Calculated properties

Calculations on the band of the Sb-H stretch of SbH2 bonded to Si (the higher in wavenumber of 2 such; one mode per cell) at the reacting site after the step SbH3(g) → SbH2* + H* (at the two atoms of one dimer (bare Si and bare Si)) on bare Si(001)-2×1 (2.4 nm² cell) with r2SCAN+rVV10 (remark: the product may have lower forms) yield an avg. bond length (stretching bonds) of 1.724 Å and a Cartesian interatomic force constant along the bond of 13.2 eV/Å². Calculations on the band of the O-H stretch of hydrogen-bonded OH bonded to Hf (one mode per cell) on amorphous HfO₂ slab bearing 6.7 OH per square nanometer of surface (1.2 nm² cell) with rev-vdW-DF2 (remark: one small patch, and a learned potential made the glass) yield an avg. bond length (stretching bonds) of 0.981 Å. Calculations on the band of the symmetric N-H stretch of NH2 bonded to Mo (one mode per cell) at the reacting site after the step N-MoCl4* + NH3 → N-MoCl3(NH2)* + HCl (earlier: MoCl5 binds at N-H and loses Cl as HCl; one surface proton had also moved) on β-Si₃N₄(0001) with 6.0 NH₂/nm² and 6.0 NH/nm² (1.5 nm² cell) with rev-vdW-DF2 (remark: the product may have lower forms) yield an avg. bond length (stretching bonds) of 1.023 Å. With r2SCAN+rVV10, we obtain for the band of the symmetric Hf-C stretch of CH bonded to two C and Hf (mixed with the skeletal bend at N bonded to two C and Hf; skeletal bend at HfH bonded to five C, N and O; 2 modes per cell) at the reacting site after the step O-Hf(C5H5)(NMe2)2* → O-HfH(C5H5)(NMe2)* + MeN=CH2 (earlier: HfCp(NMe2)3 binds at O-H and loses NMe2 as HNMe2) on α-cristobalite SiO2(101) with 4.9 single silanols per nm² (1.6 nm² cell) (remark: the product may have lower forms) an avg. bond length (stretching bonds) of 2.466 Å and a Cartesian interatomic force constant along the bond of 3.8 eV/Å².